Crystal; Space group; Case; Method; Remark; Result; experimental value
Ag₃Ti₂; C2/m; -; SevenNet-l3i5 (machine-learned potential); -; bulk modulus 115 GPa; -
In₂SSe₂; Cc; -; PBEsol; -; "hole conductivity effective mass (directional harmonic mean) 0.394 m0; isotropic shear modulus μ (Hill approximation) 13.54 GPa; Hill Young's modulus E_H 34.09 GPa; VRH Poisson's ratio 0.259; longitudinal wave velocity of the polycrystalline aggregate 2.885 km/s"; -
In₄AsP₂Te; Cmmm; -; PBEsol; -; θ_D from elastic constants 273.6 K; -
Pb₂ScNaO₆; R3; -; MACE-MPA-0 (machine-learned potential); -; wavenumber of the lowest-lying optical phonon at the Brillouin zone centre (negative if imaginary) 107.2 cm-1; -
AlMn₃Cr₂; P4/mmm; -; HSEsol; -; bulk modulus 279 GPa; -
PtZrO₄; I4₁md; -; PBEsol; -; θ_D from elastic constants 442.9 K; -
B₄PAsSb₂; Amm2; (010) plane strained biaxially by -1.5%; HSE06; -; calculated smallest direct gap 1.126 eV; -
ZrNbO4F; P2221; -; PBEsol; -; bulk modulus 151 GPa; -
Mn2CoSn; F-43m; +1% biaxial strain in the (111) plane; HSE06; -; calculated bandgap 0.00 eV; -
rhombohedral barium bismuthate; -; applied [1-100]–[0001] shear of +2.25%; optB88-vdW; doubtful: the cells may differ in a second way, such as a distortion that only some of them made, so their differences needn't come from the stated change; calculated smallest direct gap 1.097 eV; -
ZrF₄ (zirconium tetrafluoride); Fddd; constrained to the PtF₄ lattice; PBEsol; -; "wavenumber of the lowest-lying optical phonon at the Brillouin zone centre (negative if imaginary) 93.13 cm-1; one-third of the trace of the high-frequency dielectric tensor 2.749; long-wavelength refractive index n_∞ averaged over polarisation directions 1.658"; unstrained ZrF4 (phase not stated): refractive index 1.59 (monoclinic)
Ba2As2O7; Imma; -; PBEsol; -; wavenumber of the lowest-lying optical phonon at the Brillouin zone centre (negative if imaginary) -116.5 cm-1; -
WIrO₄; I4₁md; -; TM; doubtful: a missing or small moment may come from starting with too little spin, or none; net spin moment 0.00 μB per atom; -
Ba₂STe; R3m; -; AM05; -; mean atomic volume 37.3 A^3/atom; -
Ag2ZnSiS4; I-42m; -; r2SCAN; -; calculated bandgap 1.66 eV; Ag2ZnSiS4 (Pc): optical gap 3.28 eV
KPF₆ (potassium hexafluorophosphate); Fm-3m; -; PBEsol; -; "crystal density 1.998 g cm⁻³; mean nearest-neighbour distance 1.751 Å; unit-cell edge length a 8.489 Å"; KPF6 (α, cubic, Pa-3): density 2.591 g/cm³
Ga₂Rb₂SiGe; P-6m2; (0001) plane strained biaxially by +3%; LDA; -; "elastic strain energy 18.62 meV atom⁻¹; mean biaxial stress (tension positive) 3.107 GPa"; -
Al₂PdRu; P4/mmm; -; LDA; -; N(E) within ~0.4 eV of E_F 0.255 states/eV per atom; -
In₂Cu₂Pd₂TiZr; P-4m2; -; r2SCAN; doubtful: the k-mesh, or the interpolation on it, may be too coarse; "unit-cell edge length a 4.509 Å; c-axis length 6.460 Å"; -
PdAu2In; P4/mmm; -; r2SCAN; -; "unit-cell edge length a 4.113 Å; c-axis length 4.138 Å; crystal density 14.60 g cm⁻³; mean nearest-neighbour distance 2.908 Å"; -
ScSeF; P6₃/mmc; -; PBEsol; -; θ_D from elastic constants 432.1 K; -
TaO (tantalum monoxide); R-3m; -; r²SCAN+SOC; -; "N(E) within ~0.2 eV of E_F 0.403 states/eV per atom; average electron speed at the Fermi level 7.875 10⁵ m/s"; -
Y₄MgSe₇; Cm; +3% [010] uniaxial strain; PBEsol; -; "elastic strain energy 7.101 meV atom⁻¹; uniaxial stress σ (positive in tension) 3.080 GPa"; -
MoNa₂Br₆; R-3; -4.5% axial strain along [11-20] at fixed cross-section; HSE06; -; largest atomic spin magnetic moment 1.652 μB; -
MnAuO₂; C2/m; -; HSE06; not the ground state; net spin moment 1.00 μB per atom; -
CdBaLi₂Sb₂; C2/m; -; MS0; doubtful: it relaxed to a cell whose proportions differ from the given one's by over 8%; heat of formation -0.70 eV atom⁻¹; -
IrCuGa4; I422; -; PBEsol; -; "wavenumber of the lowest-lying optical phonon at the Brillouin zone centre (negative if imaginary) 90.59 cm-1; phonon-limited in-plane resistivity ρ_ab at 300 K 26.62 μΩ cm; phonon resistivity ρ_ph parallel to c at T = 300 K 37.19 μΩ cm; electron-phonon coupling constant λ 0.826; conduction-electron mean free path at 300 K 3.862 nm"; -
MgHg2Zn3S6; P3m1; at 2 GPa; PBEsol; without LO-TO splitting; maximum zone-center phonon frequency (no LO-TO splitting) 396 cm-1; -
WZrK₂O₆; Fm-3m; -; MS-B86bl; -; heat of formation -2.38 eV atom⁻¹; -
TiHfSSe3; P3m1; at 0.5 GPa; HSE12; doubtful; calculated bandgap 0.64 eV; -
PtMo₃Se₈; R-3; -; PBEsol; without LO-TO splitting; maximum zone-center phonon frequency (no LO-TO splitting) 232 cm-1; -
AsB3O6; C2; -; PBEsol; -; heat of formation -2.17 eV atom⁻¹; -